{"formula": "Cr1 O6 Sr2 W1", "sg": "C2/m", "xc": "r²SCANh", "formation energy [eV/atom]": -2.8}
{"formula": "Ag1 In3 P2 Te2", "sg": "P-4m2", "case": "neutral missing Ag atom", "xc": "r²SCAN+rVV10", "change of the net moment by a vacancy [μB]": 0.01}
{"formula": "Pb1 Sn3", "sg": "P-4m2", "xc": "r2SCAN", "theoretical band gap [eV]": 0.0}
{"formula": "Ir6ZnAl5", "sg": "Cmmm", "xc": "r2SCAN", "volume [Å³/atom]": 13}
{"formula": "ErLu2Fe9", "sg": "R-3m", "xc": "r2SCAN", "density [g/cm³]": 9.33, "energy above competing phases [meV/atom]": 19, "states at Fermi level [per eV per atom]": 0.53}
{"formula": "Tb3NbO7", "sg": "Cmcm", "xc": "r2SCAN", "density [g/cm³]": 7.82, "energy above competing phases [meV/atom]": 26}
{"formula": "BaGe4O9", "sg": "P321", "xc": "HSE06", "theoretical band gap [eV]": 5.2}
{"formula": "MgAgAs-type YAuPb", "xc": "r2SCAN", "shear modulus [GPa]": 39, "Young's modulus [GPa]": 101}
{"formula": "molybdenum dinitride (MoN₂)", "sg": "P-6m2", "case": "N-site Se", "xc": "the study of a defect (r²SCAN, against HSE06's band edges)", "defect's formation energy in mid-gap, under the growth that favours it [eV]": 5.30}
{"formula": "Ca4 Sb2 Te1", "sg": "Fd-3m", "xc": "r²SCAN+rVV10", "net magnetic moment [μB/atom]": 0.0}
{"formula": "Tm7Ta8MnC16", "sg": "P-1", "xc": "r2SCAN", "formation energy [eV/atom]": -0.6}
{"formula": "Al2 B2 Sc3", "sg": "Cmmm", "xc": "r²SCAN+rVV10", "remark": "the magnetic order is undecided", "net magnetic moment [μB/atom]": 0.0}